Calculated properties

Nb<sub>2</sub>AsP in Imm2, biaxially strained by -1.5% in the (001) plane / LDA / density of states within about 0.2 eV of the Fermi level 0.182 states/eV per atom / energy relative to the unstrained cell 8.733 meV/atom / mean in-plane stress, positive in tension -5.633 GPa
Ga<sub>2</sub>NAs in P3m1, fixed Ga<sub>2</sub>NP cell / PBEsol / density of states within about 0.2 eV of the Fermi level 0.095 states/eV per atom / shear modulus (Hill average) 49.18 GPa / Young's modulus (Hill average) 131.2 GPa / elastic constant C11 192.7 GPa / elastic constant C12 89.49 GPa / elastic constant C13 93.45 GPa
MnFe4Pt2Pd3 in Pm / r²SCAN / density of states within about 0.2 eV of the Fermi level 0.601 states/eV per atom / spin polarisation near the Fermi level -57.52 % / largest spin moment on one atom 3.995 μB
gamma-TiH in P4<sub>2</sub>/mmc, biaxially strained by -1.5% in the (001) plane / r²SCAN / density of states within about 0.2 eV of the Fermi level 0.475 states/eV per atom / mean Fermi velocity 2.809 10⁵ m/s